Calculated properties

Formula & Symmetry & Theory & Result \\
\hline
CaAu2Al2 & I4/mmm & r2SCAN & magnitude of C_Q(Au) 76.3 MHz; highest nuclear quadrupole resonance frequency of gold 38.1 MHz \\
AlAuK₂Cl₆ & C2, no. 5 & r2SCAN+rVV10 & magnitude of C_Q(Au) 559 MHz; highest nuclear quadrupole resonance frequency of gold 280 MHz \\
PtAgAu2Sn6 & P21/c & r2SCAN & magnitude of C_Q(Au) 193 MHz; highest nuclear quadrupole resonance frequency of gold 102 MHz \\
GaAuMn & Immm, no. 71 & r2SCAN & magnitude of C_Q(Au) 302 MHz; highest nuclear quadrupole resonance frequency of gold 154 MHz \\
AuCoLa₄ & C2/c, no. 15 & r2SCAN & magnitude of C_Q(Au) 58.1 MHz; highest nuclear quadrupole resonance frequency of gold 32.3 MHz \\
HgK₂O₂ & I4/mmm, no. 139 & r2SCAN & magnitude of C_Q(Hg) 751 MHz; highest nuclear quadrupole resonance frequency of mercury 375 MHz \\
MgNi14Ir & Amm2 & r2SCAN & magnitude of C_Q(Ir) 79.2 MHz; highest nuclear quadrupole resonance frequency of iridium 43.8 MHz \\
Nb₂CuSe₄S₂ & C2/m, no. 12 & r2SCAN+rVV10 & magnitude of C_Q(Nb) 41.1 MHz; highest nuclear quadrupole resonance frequency of niobium 6.69 MHz; EFG V_zz (S) 5.76 ×10²¹ V/m²; S quadrupolar asymmetry parameter η_Q 0.18; magnitude of C_Q(S) 9.66 MHz; highest nuclear quadrupole resonance frequency of sulfur 4.86 MHz \\